Calculated properties

Crystal & Space group & Functional & Vibrational free energy at 50 K [meV/atom] & Vibrational free energy at 100 K [meV/atom] & Vibrational free energy at 200 K [meV/atom] & Vibrational free energy at 298 K [meV/atom] & Vibrational free energy at 600 K [meV/atom] & Vibrational free energy at 1000 K [meV/atom] \\
\hline
TaRhGe & Pnma & r²SCAN & 32 & 29 & 11 & -18 & -149 & -382 \\
hexagonal zinc telluride & P6$_3$mc & r²SCAN+rVV10 & 23 & 17 & -9 & -46 & -203 & -470 \\
rhombohedral Ba$_7$Fe(BO$_3$)$_6$ & R$\bar{3}$ & r²SCAN+U & 79 & 76 & 64 & 44 & -51 & -228 \\
monoclinic La$_2$HfO$_5$ & C2/c & r²SCAN & 54 & 52 & 39 & 19 & -83 & -275 \\
Sc2GeTe4 & C2/m & r²SCAN+rVV10 & 21 & 15 & -12 & -50 & -212 & -486 \\
tetragonal CaMn$_4$Al$_8$ & I4/mmm & r²SCAN & 43 & 41 & 30 & 8 & -98 & -298 \\
cinnabar (HgS) & P3221 & r²SCAN+rVV10 & 27 & 19 & -9 & -48 & -208 & -481 \\
trigonal tungsten sulfoselenide & P$\bar{3}$m1 & r²SCAN+rVV10 & 44 & 41 & 28 & 5 & -105 & -310 \\
EuFe4P12 & Im-3 & r²SCAN & 56 & 55 & 47 & 32 & -56 & -229 \\
tetragonal BiCrWO$_6$ & P4$_2$nm & r²SCAN+U & 65 & 63 & 53 & 36 & -54 & -228 \\
tetragonal Nb$_4$O$_5$ & P4$_2$/nmc & r²SCAN & 67 & 66 & 59 & 45 & -35 & -196 \\
hexagonal rubidium calcium carbonate fluoride & P$\bar{6}$2m & r²SCAN & 78 & 75 & 60 & 38 & -66 & -255 \\
rhombohedral ZnMn(CO$_3$)$_2$ & R$\bar{3}$ & r²SCAN+U & 103 & 102 & 94 & 81 & 8 & -137 \\
orthorhombic Pd$_3$B & Pnma & r²SCAN & 38 & 35 & 18 & -9 & -133 & -357 \\
tetragonal HfCo$_2$Si$_2$ & I4/mmm & r²SCAN & 51 & 49 & 38 & 18 & -83 & -274 \\
trigonal BaPtIrO$_6$ & P312 & r²SCAN & 66 & 63 & 52 & 33 & -60 & -238 \\
cubic TaMnRuSn & F$\bar{4}$3m & r²SCAN & 34 & 32 & 16 & -10 & -133 & -355 \\
A-type Lu2O3 & P-3m1 & r²SCAN & 57 & 54 & 42 & 21 & -80 & -270 \\
tetragonal AgCuAl$_2$S$_4$ & I$\bar{4}$2m & r²SCAN & 44 & 40 & 24 & -1 & -118 & -332 \\
orthorhombic Eu$_3$GaO$_6$ & Cmc2$_1$ & r²SCAN & 56 & 54 & 43 & 23 & -75 & -261 \\
monoclinic SrB$_2$S$_4$ & P2$_1$/c & r²SCAN & 64 & 62 & 51 & 32 & -62 & -242 \\
monoclinic CsTiI$_3$ & C2/c & r²SCAN+U+rVV10 & 13 & 2 & -34 & -83 & -277 & -594 \\
double perovskite Dy$_2$NiMnO$_6$ & - & r²SCAN+U & 65 & 64 & 55 & 39 & -46 & -215 \\
alpha-nickel molybdate & - & r²SCAN+U & 73 & 71 & 63 & 48 & -35 & -198 \\